| Compound | Space group | Case | observed | Functional | Remark | Specific surface energy [J m-2] |
|---|---|---|---|---|---|---|
| L11 CuNi | R-3m | (10-10)-oriented surface, 4.2 Å slab | - | LDA | - | 2.51 |
| epsilon-FeSi-type NiSi | - | (001)-oriented surface, 8.9 Å slab | - | r²SCAN+rVV10 | doubtful: it includes the strain energy of another functional's geometry | 1.20 |
| low cristobalite (O2Si) | - | (100)-oriented surface, 12.6 Å slab | O2Si (amorphous): mean surface energy = 0.259 J/m² (296 K, surface enthalpy, dried precipitated silica gel, heat of solution calorimetry) | non-SCC DFTB (tight binding) | - | 1.11 |
| CsCl-type AgSc | - | (110)-oriented surface, 7.3 Å slab | - | PW91 | - | 1.26 |
| TiCrO4 | Cmmm | (100) surface, 9.6 Å film | - | GGA-PBEsol | - | 0.93 |
| rocksalt SeSr | - | (110)-oriented surface, 8.8 Å slab | - | GGA-PBEsol | - | 0.77 |
| BaPb3 | R-3m | (0001)-oriented surface, 22.9 Å slab | - | r²SCAN | doubtful: it includes the strain energy of another functional's geometry | 0.39 |
| C54 TiSi2 | Fddd | (001) surface, 4.2 Å film | - | PET-MAD-S 1.6 (machine-learned potential) | - | 1.93 |
| Li2CuGe | F-43m | (110) surface, 8.5 Å film | - | rSCAN | doubtful: it includes the strain energy of another functional's geometry | 0.91 |
| ZrNiAl | P-62m | (10-10) surface, 6.0 Å film | - | SevenNet-0 (machine-learned potential) | - | 1.80 |
| FeSi-type OsSi | P213 | (001)-oriented surface, 7.1 Å slab | - | GGA-PBEsol | - | 2.85 |
| Cd2S2SeZn | Imm2 | (010)-oriented surface, 6.1 Å slab | - | SCAN | doubtful: it includes the strain energy of another functional's geometry | 0.52 |